Computed values

NpCu2Ge2(100) in I4/mmm (film 4.0 angstroms in thickness) was studied in PBEsol+SOC, where its work function φ equals 4.2 eV. Within DFT (PBEsol), a neutral O vacancy (V_{O}) (site 5 of 10) in NbSeO5 in P1 (28-atom supercell) is found to have a mean radial displacement of the defect's first coordination shell (positive outward) of 0.100 Å and a maximum atomic displacement in the host lattice of 1.510 Å. Within DFT (PBEsol), NdRh2Ge2(100) in I4/mmm (film 8.2 angstroms in thickness) is found to have a work function φ of 4.1 eV. A neutral S vacancy (V_{S}) in ordered ZnS0.25Se0.75 in Cm (32-atom supercell) was studied in HSE06 hybrid DFT, where its mean radial displacement of the defect's first coordination shell (positive outward) equals -0.185 Å and its maximum atomic displacement in the host lattice equals 0.594 Å. Within r2SCAN+rVV10, a neutral Hf vacancy (site 1 of 2) in CuInHf2O6 in R3 (40-atom cell, from the pure elements) (remark: doubtful: it includes the strain energy of another functional's geometry) is found to have a defect formation energy of 9.5 eV. VHf3NbC5(010) in Imm2 (film 9.0 angstroms in thickness) was studied in DFT (PBEsol), where its surface formation energy equals 1.7 J m-2. Pd4Cu5(110) in I4/mmm (film 11.3 angstroms in thickness) was studied in r2SCAN+D3(BJ), where its density of states N(E) averaged over approximately EF ± 0.2 eV equals 0.525 states/eV per atom. Within PBEsol+DMFT, V6GeSb in Pm-3 is found to have a largest long-lived d-shell local moment in the paramagnetic state of 0.249 μ_B and a largest equal-time local magnetic moment of any d shell of 1.896 μ_B. Within r2SCAN meta-GGA, substitutional Sb on the Si site (Sb_{Si}) in CaSiN2 (calcium silicon nitride) in I-42d (on 1 of 16 sublattice sites) is found to have a total magnetic moment per cell of 1 μ_B and a largest local spin magnetic moment μ_spin of 0.125 μ_B. The (110) surface of Ag2PdO2 in C2/m (11.3 Å film) was studied in r2SCAN+rVV10 (remark: doubtful: it includes the strain energy of another functional's geometry), where its surface formation energy equals 1.7 J m-2. Hg6Zn11FeSe18 in P31m was studied in r2SCAN+rVV10 (remark: doubtful: the moment doesn't fit the electron count, so bands are partly filled on this k-mesh), where its largest local spin magnetic moment μ_spin equals 3.487 μ_B. The (100) surface of Ag2HgGeSe4 in I-42m (5.9 Å film) was studied in r2SCAN+D3(BJ), where its EA equals 4.5 eV. HfTaGe in P4/nmm was studied in r2SCAN+SOC, where its calculated band gap Eg equals 0.0 eV. CsO3Cl(11-20) in R3m (film 6.3 angstroms in thickness) was studied in HSE06@PBE, where its calculated band gap Eg equals 6.5 eV. Within DFT (PBEsol), the (001) surface of Fe2Ni in Cmcm (3.4 Å film) is found to have a mean nearest-neighbour (NN) spacing of 2.357 Å, a vertical distance between the film's topmost and bottommost nuclei of 1.770 Å and a minimum atomic pair distance r_min of 2.337 Å. Within r2SCAN+D3(BJ), an ultrathin sheet of Li2RuBr6 in P-31m (layer number N = 1) is found to have a mean nearest-neighbour (NN) spacing of 2.536 Å, a thickness d from the bottommost to the topmost atom of 2.907 Å and a lattice parameter a of 6.515 Å. Within r2SCAN meta-GGA, substitutional Zn on the Cu site (Zn_{Cu}) (site 1 of 2) in Cu3BiSe4 in Pmn21 (on 1 of 12 sublattice sites) is found to have a lattice parameter a of 8.055 Å, a lattice parameter b of 6.929 Å, a lattice parameter c of 6.755 Å, an average nearest-neighbor distance at the 4-coordinate dopant site of 2.451 Å and a change in average atomic volume of 0.988 %. Within r2SCAN meta-GGA, the (001) surface of Ti2MoGe2Si4 in C222 (19.6 Å film) is found to have a mean nearest-neighbour (NN) spacing of 2.550 Å, a vertical distance between the film's topmost and bottommost nuclei of 17.58 Å and a minimum atomic pair distance r_min of 2.500 Å. CsAlSe2(001) in C2/c (film 11.1 angstroms in thickness) was studied in HSE06 hybrid DFT, where its surface formation energy equals 0.4 J m-2. Within r2SCAN+SOC, substitutional vanadium on the Ta site in TaW2Mo3 in P4/mmm (on 1 of 4 sublattice sites) (remark: doubtful: it includes the strain energy of another functional's geometry) is found to have a substitution energy E_sub of 0.3 eV. Within DFT (PBEsol), a (100) thin film of BaRuIrAs2 (with a thickness of about 8 Å) is found to have a density of states N(E) averaged over approximately EF ± 0.2 eV of 0.642 states/eV per atom. Within PBEsol+DMFT, Zn substituting for Cr (site 2 of 3) in Cr2Se3 in P-31c (1 in 16) is found to have a largest long-lived d-shell local moment in the paramagnetic state of 3.118 μ_B and a largest equal-time local magnetic moment of any d shell of 3.361 μ_B. Substitutional Co on the Al site (Co_{Al}) (11-fold site) in epsilon-Fe5Al8 (on 1 of 16 sublattice sites) was studied in DFT (PBEsol), where its substitution energy E_sub equals 0.0 eV. Within DFT (PBEsol), a neutral Ga-on-Sb antisite (site 3 of 6) in Ga5AlSb6 in Pm (24-atom cell, from the pure elements) is found to have a defect formation energy of 1.2 eV.